Crystal, Space group, System, Functional, Remark, Result
Y₁₅Ag₁₆BiSe₃₂, "P1, #1", (1-10) slab, r²SCAN, perhaps lowered by a distortion, surface formation energy 0.55 J m-2
BiZn₁₅V₁₆O₄₈, "P1, #1", -, r²SCAN+U, -, enthalpy of formation -2.13 eV per atom
CuIn₃P₂S₂, "P-4m2, #115", -, r²SCAN, -, enthalpy of formation -0.49 eV per atom
HfVO₄, "P2/c, #13", neutral vacant vanadium site (Va_{V}), r²SCAN+U, -, vacancy-induced change in total magnetic moment 1 μ_B
Ag₃TaS₄, "P-43m, #215", -, r²SCAN+rVV10, -, ρ 4.83 g/cm^3; E_hull (compound itself excluded from the hull) 34 meV/atom; E_coh 4.28 eV per atom
Ta₃V₇Si₆, "P-62m, #189", -, r²SCAN, -, ρ 7.97 g/cm^3; E_hull (compound itself excluded from the hull) 20 meV/atom; E_coh 5.89 eV per atom; N(EF) 0.53 per eV per atom
BeP₂, "I4₁/amd, #141", (102) slab, r²SCAN, -, surface formation energy 1.11 J m-2
TlBiF₄, "P2₁/m, #11", -, r²SCAN+rVV10, -, enthalpy of formation -2.43 eV per atom
Na₂Ni₃O₅, "C2/m, #12", -, r²SCAN+U+rVV10, -, atomic volume 9.6 Å³ per atom
Sr₂WO₅, "Pnma, #62", "(001) slab, atoms: as cut", r²SCAN+rVV10, -, depth of the valence band maximum below the vacuum level in semilocal DFT 3.45 eV; electron affinity (semilocal DFT) 0.11 eV
Th3Pd4, R-3, (10-10) surface, r²SCAN+rVV10, -, WF 3.17 eV
AgCu2SbSe4, I-4, -, r²SCAN+rVV10, -, ρ 5.87 g/cm^3; E_hull (compound itself excluded from the hull) 38 meV/atom; E_coh 3.30 eV per atom; N(EF) 0.22 per eV per atom
Cu2HgSnTe4, I-42m, (001) surface, the study of adsorption in BEEF-vdW (on RPBE's structures), -, standard deviation of the hydrogen adsorption energy over the BEEF-vdW ensemble 0.14 eV
Mg2Si2AsP3, C2, -, HSE06, -, theoretical direct gap Eg^dir 1.90 eV; theoretical Eg (with SOC) 1.89 eV
Mn₂Pd₄InSb, "R-3m, #166", -, r²SCAN, -, net magnetic moment μ 1.11 μB per atom
tetragonal CeC₂, -, -, r²SCAN+rVV10, -, B0 85 GPa